Relaxed structures from a DFT study of SiC (F-43m); in shear on (001) along [110]

They can include metastable forms, forms that only their symmetry keeps from distorting, and reference structures, such as a clean host or a free molecule. Many lattices were held, and may come from another functional.

The crystal (SiC), relaxed in r2SCAN with its shear strain held at 1.4% and its other strains free:
{"group": "Cm", "cell": {"a": 5.299, "b": 3.08, "c": 3.079, "beta": 124.72}, "sites": [["C", "2a", 0.25, 0.5, 0.2508], ["Si", "2a", 0, 0, 0.9992]]}

The crystal (SiC), relaxed in r2SCAN with its shear strain held at 3.5% and its other strains free:
{"group": "Cm", "cell": {"a": 5.251, "b": 3.079, "c": 3.077, "beta": 123.85}, "sites": [["C", "2a", 0.2498, 0.5, 0.252], ["Si", "2a", 0.0002, 0, 0.998]]}

The crystal (SiC), relaxed in r2SCAN with its shear strain held at 7% and its other strains free:
{"group": "Cm", "cell": {"a": 5.179, "b": 3.078, "c": 3.071, "beta": 122.29}, "sites": [["C", "2a", 0.2493, 0.5, 0.2537], ["Si", "2a", 0.0007, 0, 0.9963]]}

The crystal (SiC), relaxed in r2SCAN with its shear strain held at 10.5% and its other strains free:
{"group": "Cm", "cell": {"a": 5.119, "b": 3.076, "c": 3.062, "beta": 120.58}, "sites": [["C", "2a", 0.2485, 0.5, 0.2549], ["Si", "2a", 0.0015, 0, 0.9951]]}

The crystal (SiC), relaxed in r2SCAN with its shear strain held at 14% and its other strains free:
{"group": "Cm", "cell": {"a": 5.067, "b": 3.075, "c": 3.05, "beta": 118.78}, "sites": [["C", "2a", 0.2472, 0.5, 0.2557], ["Si", "2a", 0.0028, 0, 0.9943]]}

The crystal (SiC), relaxed in r2SCAN with its shear strain held at 17.5% and its other strains free:
{"group": "Cm", "cell": {"a": 5.028, "b": 3.073, "c": 3.037, "beta": 116.9}, "sites": [["C", "2a", 0.2457, 0.5, 0.256], ["Si", "2a", 0.0043, 0, 0.994]]}

The crystal (SiC), relaxed in r2SCAN with its shear strain held at 21% and its other strains free:
{"group": "Cm", "cell": {"a": 4.999, "b": 3.071, "c": 3.025, "beta": 114.98}, "sites": [["C", "2a", 0.2438, 0.5, 0.2556], ["Si", "2a", 0.0062, 0, 0.9944]]}

The crystal (SiC), relaxed in r2SCAN with its shear strain held at 24.5% and its other strains free:
{"group": "Cm", "cell": {"a": 4.982, "b": 3.069, "c": 3.018, "beta": 113.05}, "sites": [["C", "2a", 0.2414, 0.5, 0.2538], ["Si", "2a", 0.0086, 0, 0.9962]]}

The crystal (SiC), relaxed in r2SCAN with its shear strain held at 29.75% and its other strains free:
{"group": "Cm", "cell": {"a": 5.012, "b": 3.066, "c": 3.045, "beta": 110.42}, "sites": [["C", "2a", 0.2355, 0.5, 0.2414], ["Si", "2a", 0.0145, 0, 0.0086]]}

The crystal (SiC), relaxed in r2SCAN with its shear strain held at 28% and its other strains free:
{"group": "Cm", "cell": {"a": 4.991, "b": 3.067, "c": 3.027, "beta": 111.23}, "sites": [["C", "2a", 0.2379, 0.5, 0.2478], ["Si", "2a", 0.0121, 0, 0.0022]]}

The crystal (SiC), relaxed in r2SCAN with its shear strain held at 29.32% and its other strains free:
{"group": "Cm", "cell": {"a": 4.997, "b": 3.066, "c": 3.03, "beta": 110.54}, "sites": [["C", "2a", 0.2365, 0.5, 0.2452], ["Si", "2a", 0.0135, 0, 0.0048]]}

The crystal (SiC), relaxed in r2SCAN with its shear strain held at 28.49% and its other strains free:
{"group": "Cm", "cell": {"a": 4.993, "b": 3.066, "c": 3.027, "beta": 110.96}, "sites": [["C", "2a", 0.2374, 0.5, 0.247], ["Si", "2a", 0.0126, 0, 0.003]]}

The crystal (SiC), relaxed in r2SCAN with its shear strain held at 28.88% and its other strains free:
{"group": "Cm", "cell": {"a": 5.001, "b": 3.066, "c": 3.034, "beta": 110.81}, "sites": [["C", "2a", 0.2367, 0.5, 0.245], ["Si", "2a", 0.0133, 0, 0.005]]}

The crystal (SiC), relaxed in PBEsol with its shear strain held at 1.4% and its other strains free:
{"group": "Cm", "cell": {"a": 5.304, "b": 3.083, "c": 3.082, "beta": 124.72}, "sites": [["C", "2a", 0.25, 0.5, 0.251], ["Si", "2a", 0, 0, 0.999]]}

The crystal (SiC), relaxed in PBEsol with its shear strain held at 3.5% and its other strains free:
{"group": "Cm", "cell": {"a": 5.256, "b": 3.082, "c": 3.08, "beta": 123.85}, "sites": [["C", "2a", 0.2498, 0.5, 0.2523], ["Si", "2a", 0.0002, 0, 0.9977]]}

The crystal (SiC), relaxed in PBEsol with its shear strain held at 7% and its other strains free:
{"group": "Cm", "cell": {"a": 5.183, "b": 3.08, "c": 3.073, "beta": 122.28}, "sites": [["C", "2a", 0.2493, 0.5, 0.2544], ["Si", "2a", 0.0007, 0, 0.9956]]}

The crystal (SiC), relaxed in PBEsol with its shear strain held at 10.5% and its other strains free:
{"group": "Cm", "cell": {"a": 5.123, "b": 3.078, "c": 3.062, "beta": 120.55}, "sites": [["C", "2a", 0.2484, 0.5, 0.256], ["Si", "2a", 0.0016, 0, 0.994]]}

The crystal (SiC), relaxed in PBEsol with its shear strain held at 14% and its other strains free:
{"group": "Cm", "cell": {"a": 5.07, "b": 3.077, "c": 3.048, "beta": 118.74}, "sites": [["C", "2a", 0.2472, 0.5, 0.2572], ["Si", "2a", 0.0028, 0, 0.9928]]}

The crystal (SiC), relaxed in PBEsol with its shear strain held at 17.5% and its other strains free:
{"group": "Cm", "cell": {"a": 5.029, "b": 3.074, "c": 3.032, "beta": 116.82}, "sites": [["C", "2a", 0.2457, 0.5, 0.2581], ["Si", "2a", 0.0043, 0, 0.9919]]}

The crystal (SiC), relaxed in PBEsol with its shear strain held at 21% and its other strains free:
{"group": "Cm", "cell": {"a": 4.996, "b": 3.072, "c": 3.016, "beta": 114.87}, "sites": [["C", "2a", 0.2438, 0.5, 0.2588], ["Si", "2a", 0.0062, 0, 0.9912]]}

The crystal (SiC), relaxed in PBEsol with its shear strain held at 24.5% and its other strains free:
{"group": "Cm", "cell": {"a": 4.969, "b": 3.069, "c": 2.999, "beta": 112.87}, "sites": [["C", "2a", 0.2416, 0.5, 0.2592], ["Si", "2a", 0.0084, 0, 0.9908]]}

The crystal (SiC), relaxed in PBEsol with its shear strain held at 28% and its other strains free:
{"group": "Cm", "cell": {"a": 4.95, "b": 3.066, "c": 2.983, "beta": 110.86}, "sites": [["C", "2a", 0.2392, 0.5, 0.2591], ["Si", "2a", 0.0108, 0, 0.9909]]}

The crystal (SiC), relaxed in PBEsol with its shear strain held at 31.5% and its other strains free:
{"group": "Cm", "cell": {"a": 4.987, "b": 3.064, "c": 2.988, "beta": 108.89}, "sites": [["C", "2a", 0.2348, 0.5, 0.2498], ["Si", "2a", 0.0152, 0, 0.0002]]}

The crystal (SiC), relaxed in PBEsol with its shear strain held at 30.63% and its other strains free:
{"group": "Cm", "cell": {"a": 4.967, "b": 3.065, "c": 2.986, "beta": 109.41}, "sites": [["C", "2a", 0.2363, 0.5, 0.254], ["Si", "2a", 0.0137, 0, 0.996]]}

The crystal (SiC), relaxed in PBEsol with its shear strain held at 29.75% and its other strains free:
{"group": "Cm", "cell": {"a": 4.958, "b": 3.065, "c": 2.983, "beta": 109.89}, "sites": [["C", "2a", 0.2374, 0.5, 0.2561], ["Si", "2a", 0.0126, 0, 0.9939]]}

The crystal (SiC), relaxed in RPBE with its shear strain held at 1.4% and its other strains free:
{"group": "Cm", "cell": {"a": 5.352, "b": 3.11, "c": 3.11, "beta": 124.72}, "sites": [["C", "2a", 0.25, 0.5, 0.2509], ["Si", "2a", 0, 0, 0.9991]]}

The crystal (SiC), relaxed in RPBE with its shear strain held at 3.5% and its other strains free:
{"group": "Cm", "cell": {"a": 5.303, "b": 3.11, "c": 3.108, "beta": 123.85}, "sites": [["C", "2a", 0.2498, 0.5, 0.252], ["Si", "2a", 0.0002, 0, 0.998]]}

The crystal (SiC), relaxed in RPBE with its shear strain held at 7% and its other strains free:
{"group": "Cm", "cell": {"a": 5.23, "b": 3.109, "c": 3.102, "beta": 122.3}, "sites": [["C", "2a", 0.2493, 0.5, 0.2537], ["Si", "2a", 0.0007, 0, 0.9963]]}

The crystal (SiC), relaxed in RPBE with its shear strain held at 10.5% and its other strains free:
{"group": "Cm", "cell": {"a": 5.169, "b": 3.107, "c": 3.092, "beta": 120.59}, "sites": [["C", "2a", 0.2484, 0.5, 0.255], ["Si", "2a", 0.0016, 0, 0.995]]}

The crystal (SiC), relaxed in RPBE with its shear strain held at 14% and its other strains free:
{"group": "Cm", "cell": {"a": 5.117, "b": 3.106, "c": 3.08, "beta": 118.79}, "sites": [["C", "2a", 0.2472, 0.5, 0.2559], ["Si", "2a", 0.0028, 0, 0.9941]]}

The crystal (SiC), relaxed in RPBE with its shear strain held at 17.5% and its other strains free:
{"group": "Cm", "cell": {"a": 5.077, "b": 3.104, "c": 3.067, "beta": 116.91}, "sites": [["C", "2a", 0.2456, 0.5, 0.2563], ["Si", "2a", 0.0044, 0, 0.9937]]}

The crystal (SiC), relaxed in RPBE with its shear strain held at 21% and its other strains free:
{"group": "Cm", "cell": {"a": 5.047, "b": 3.103, "c": 3.055, "beta": 114.98}, "sites": [["C", "2a", 0.2437, 0.5, 0.256], ["Si", "2a", 0.0063, 0, 0.994]]}

The crystal (SiC), relaxed in RPBE with its shear strain held at 24.5% and its other strains free:
{"group": "Cm", "cell": {"a": 5.028, "b": 3.1, "c": 3.044, "beta": 113.02}, "sites": [["C", "2a", 0.2414, 0.5, 0.2549], ["Si", "2a", 0.0086, 0, 0.9951]]}

The crystal (SiC), relaxed in RPBE with its shear strain held at 29.75% and its other strains free:
{"group": "Cm", "cell": {"a": 5.055, "b": 3.097, "c": 3.066, "beta": 110.34}, "sites": [["C", "2a", 0.2356, 0.5, 0.2434], ["Si", "2a", 0.0144, 0, 0.0066]]}

The crystal (SiC), relaxed in RPBE with its shear strain held at 28.88% and its other strains free:
{"group": "Cm", "cell": {"a": 5.041, "b": 3.098, "c": 3.055, "beta": 110.74}, "sites": [["C", "2a", 0.237, 0.5, 0.2473], ["Si", "2a", 0.013, 0, 0.0027]]}

The crystal (SiC), relaxed in RPBE with its shear strain held at 28% and its other strains free:
{"group": "Cm", "cell": {"a": 5.035, "b": 3.098, "c": 3.052, "beta": 111.19}, "sites": [["C", "2a", 0.238, 0.5, 0.2492], ["Si", "2a", 0.012, 0, 0.0008]]}

The crystal (SiC), relaxed in RPBE with its shear strain held at 26.69% and its other strains free:
{"group": "Cm", "cell": {"a": 5.031, "b": 3.099, "c": 3.05, "beta": 111.89}, "sites": [["C", "2a", 0.2393, 0.5, 0.2513], ["Si", "2a", 0.0107, 0, 0.9987]]}
